First-principles data

Task: estimate the HISS result for Mo on Si's site in 4H-SiC (space group P63mc) (on the quasi-cubic site of Si, net spin 1 μB at charge +1 and 2 μB at charge 0) (remark: such values missed their lab check).
Answer: photoluminescence linewidth at 0 K for recombination of a conduction-band electron with the defect in charge state +1 0.42 eV and free-to-bound emission linewidth at 0 K (hole capture in charge state 0) 0.42 eV

Q: What does r²SCAN+rVV10 give for polar orthorhombic HfO2 (space group 29) with a cation-site Ce fraction of 6.25% ((111)-oriented film at -1% epitaxial strain, biaxial, one Hf30Ce2O64 special quasirandom structure, uniform switching through the t-phase) (remark: not checked against measurements)?
A: The ΔE_sw (switching barrier) is 74.4 meV per formula unit, the E_reversed − E_initial (dopants fixed in place) is 6.1 meV per formula unit, the ½ΔP on switching, c-axis component is 53.7 μC/cm2 and the out-of-plane spontaneous polarization is 31.7 μC/cm2.

Q: What does RPBE on r²SCAN geometries give for W on Rh's site at the top of the slip by 1/6[11-2] on (111) in Rh (space group Fm-3m) (remark: not checked against measurements)?
A: The E_seg at the site nearest the fault plane, negative for binding is 0.077 eV and the segregation energy at the lowest-energy site near the fault (negative = bound) is -0.125 eV.

Task: estimate the r²SCAN+rVV10 result for the reaction Hf(NMe2)4 → HfC4H12N2* + C2H6N* + C2H6N* (Hf(NMe2)4 = tetrakis(dimethylamido)hafnium) at a full inhibitor layer of butanethiol (bound by BuSH → C4H9S* + H*; 0.7 per nm²) on dehydrated amorphous SiO2 with 1.4 free OH groups per nm² and strained, exposed Si atoms (1.45 nm² periodic slab model) (remark: not checked against measurements; an unconfirmed saddle; one patch of a glass that a learned potential made; the slab has a lower form).
Answer: saddle-point energy relative to the isolated reactants -1.22 eV and reaction barrier from the adsorbed state 0.93 eV

Task: estimate the r2SCAN result for Cr_i in zinc-blende GeSi (space group F-43m) (remark: a lower state may be missing).
Answer: unpaired-spin count for q = +1 5, unpaired-spin count for q = 0 4, Cr site-projected magnetic moment inside the PAW augmentation sphere, defect charge +1 3.44 Bohr magnetons and Cr site-projected magnetic moment inside the PAW augmentation sphere, defect charge 0 3.11 Bohr magnetons

Task: estimate the harmonic transition-state theory on RPBE//rev-vdW-DF2 result for the surface dissociation step Ti(NH3)Cl2* + * → Ti(NH3)Cl* + Cl* on N/Ti-terminated TiN(100) (remark: a lower minimum than the products' lies just after the saddle).
Answer: lg(k_rev/s⁻¹) at 300 °C, site-normalised, unit coverages 13.1

Task: estimate the rev-vdW-DF2 result for the CH2NC adsorbate on Ir(111).
Answer: net QTAIM charge on the adsorbate -0.23 e, ΔΦ (after minus before adsorption) at one adsorbate per 1.03 nm² -0.59 eV and top harmonic vibrational frequency of the adsorbed species 3089 cm^-1

Q: What does r²SCAN+rVV10 give for a 5-atom W cluster on Pt(111) (lowest heaped or upright form) (remark: the program warned about an electronic state)?
A: The d_min(W-W) in the cluster is 2.43 Å, the shortest bond length to surface Pt is 2.51 Å, the sum of the Bader charges of the cluster atoms is 2.52 e, the μ_spin(cluster), Hirshfeld is 0.0 Bohr magnetons and the cluster/support interaction energy with the isolated cluster kept at its adsorbed geometry (positive for attraction) is 16.24 eV.

Task: estimate the HSE06 on r²SCAN geometries result for an In atom (bonded to 6 O; 3.69 Å from the defect) at an O vacancy holding one H (charge +1; as H on metal; the missing O was bonded to 3 In and 1 Ga; nearest metals In at 1.9 Å, In at 2.2 Å, In at 2.6 Å, Ga at 2.7 Å and In at 3.8 Å) in amorphous In-Ga-Zn oxide (In:Ga:Zn = 3:2:1) (remark: such values missed their lab check, which had only other elements; a learned potential made the glass).
Answer: ¹¹⁵In NMR quadrupolar coupling parameter C_Q 148 MHz

Task: estimate the ωB97M-V//r²SCAN+rVV10 result for the etch step *NH2 + *NH → *N + NH3(g) (NH3 forming from NH2 and a neighbouring NH; once the site has reacted with 3 HF) on bare AlN(10-10) (0.93 nm² cell) (remark: not checked against measurements; the initial surface may have a lower form).
Answer: overall reaction energy to the desorbed products 4.92 eV and surface reaction energy before product desorption 2.81 eV

Q: What does HSE06 (partly with r²SCAN force constants) + T-matrix and Boltzmann transport give for Fe_Si in Si (charge state -1, 1 unpaired electron, free-carrier scattering neglected) (remark: the same calculation in r2SCAN missed its lab check on dopants that give free carriers; leaves out scattering by the defect's spin or reorientation; rough, as its electronic state depends on the k-points)?
A: The defect density threshold for 10% suppression of κ_ph at room temperature is 6.8e+17 per cm³ and the defect density threshold for 50% suppression of κ_ph at room temperature is 2.1e+19 per cm³.

Task: estimate the rev-vdW-DF2//r²SCAN+rVV10 result for an inhibitor layer of aniline (bound by aniline + OH* → C6H6N* + H2O) on amorphous WO3 with 4.1 OH/nm² (model of the native oxide on W) (1.46 nm² periodic slab model) (remark: r2SCAN+rVV10 missed its lab check on layers' densities and losses; one patch of a glass that a learned potential made; this layer may not form).
Answer: saturated surface coverage, with filling stopped when sites run out or the energy gain per further molecule is more than 0.5 eV below that of the first 2.7 molecules per nm²